CeCuBr6 (C2/m) / r2SCAN+rVV10 / conduction-band effective mass 7.80 mₑ
Rb₂NiSnF₆ (Fm-3m) / r2SCAN+U / conduction-band effective mass 4.10 mₑ
Ba₂In₂O₅ (barium indate) (Ima2) / r2SCAN meta-GGA / conduction-band effective mass 0.29 mₑ
(NH4)2MgF4 (P21/c) / r2SCAN+rVV10 / conduction-band effective mass 0.56 mₑ
Ag₂CrO₄ (silver(I) chromate) (Fddd) / r2SCAN meta-GGA / conduction-band effective mass 1.20 mₑ
antifluorite K2Se (Fm-3m) / r2SCAN+rVV10 / conduction-band effective mass 0.34 mₑ
SmOF (samarium oxyfluoride) (Pnma) / r2SCAN meta-GGA / conduction-band effective mass 1.40 mₑ
Fr2SeCl6 (Fm-3m) / r2SCAN+rVV10 / conduction-band effective mass 0.70 mₑ
Zn₂TeO₅ (C2/c) / r2SCAN meta-GGA / conduction-band effective mass 0.28 mₑ
RbVI₃ (P6₃cm) / r2SCAN+U+rVV10 / conduction-band effective mass 17.00 mₑ
NpSnBr₅ (P2₁/m) / r2SCAN+rVV10 / conduction-band effective mass 34.00 mₑ
Ra₂La₄CuPtO₁₀ (Cmmm) / r2SCAN meta-GGA / conduction-band effective mass 31.00 mₑ
CrMo₂S₄ (C2/c) / HSE06 hybrid DFT / conduction-band effective mass 2.70 mₑ
C₁₅H₁₁ClLiN₃O₄ (P-1) / r2SCAN+rVV10 / conduction-band effective mass 3.30 mₑ
K₄CuAuSb₂ (C2/m) / r2SCAN+rVV10 / conduction-band effective mass 0.40 mₑ
MgNb₂Rh₃Sb₃ (Cc) / r2SCAN meta-GGA / conduction-band effective mass 0.73 mₑ
NH₄CaCl₃ (Pmc2₁) / r2SCAN meta-GGA / conduction-band effective mass 0.46 mₑ
Sr₃MnN₃ (Cmcm) / r2SCAN meta-GGA / conduction-band effective mass 1.00 mₑ
LiTl₄I₅ (R-3m) / r2SCAN+rVV10 / conduction-band effective mass 0.40 mₑ
Sr₄BiPI₂ (P2/m) / r2SCAN+rVV10 / conduction-band effective mass 0.43 mₑ
Rb₂TlCaBr₅ (P4/mmm) / r2SCAN+rVV10 / conduction-band effective mass 0.68 mₑ
LiBaMnS₃ (P2₁/m) / r2SCAN meta-GGA / conduction-band effective mass 1.10 mₑ
AgPbF4 (I4/mcm) / r2SCAN meta-GGA / conduction-band effective mass 2.90 mₑ
LiMgHgBi (F-43m) / r2SCAN meta-GGA / conduction-band effective mass 0.14 mₑ